Hf2CSb [P63/mmc] by DFT-PBEsol -> K<sub>0</sub> 154 GPa
vanadium tantalum niobium carbide VTaNbC<sub>3</sub> [P3m1] by DFT-PBEsol -> K<sub>0</sub> 325 GPa
Pt10PbGeP2 [I4/mmm] by PET-OMat-S (machine-learned potential) -> K<sub>0</sub> 181 GPa
Pt-Au compound Pt<sub>3</sub>Au [Pm-3m] by DFT-PBEsol -> K<sub>0</sub> 258 GPa
Nb-W-Mo compound Nb<sub>4</sub>WMo<sub>5</sub> [P4/mmm] by DFT-PBEsol -> K<sub>0</sub> 245 GPa
Y<sub>6</sub>Ni<sub>2</sub>Li<sub>3</sub>CuAl<sub>6</sub> [P-6] by PET-OMat-S (machine-learned potential) -> K<sub>0</sub> 59 GPa
Ba2Sr2SeTe3 [Cmmm] by AM05 -> K<sub>0</sub> 34 GPa
Cu<sub>3</sub>AgHg<sub>2</sub>Sn<sub>2</sub>Te<sub>8</sub> [C2] by PET-MAD-S 1.6 (machine-learned potential) -> K<sub>0</sub> 46 GPa
Hf-Zr-Ga-Bi compound Hf<sub>3</sub>Zr<sub>3</sub>GaBi<sub>2</sub> [P-62m] by DFT-HSE06 -> K<sub>0</sub> 114 GPa
Ta-V-Mo-Os compound Ta<sub>5</sub>V<sub>3</sub>Mo<sub>4</sub>Os<sub>4</sub> [P-43m] by SevenNet-l3i5 (machine-learned potential) -> K<sub>0</sub> 236 GPa
PtGaSi [P4/nmm] by MACE-MPA-0 (machine-learned potential) -> K<sub>0</sub> 112 GPa
Cu<sub>2</sub>SiSeTe<sub>2</sub> [Cmc2<sub>1</sub>] by DFT-PBEsol -> K<sub>0</sub> 64 GPa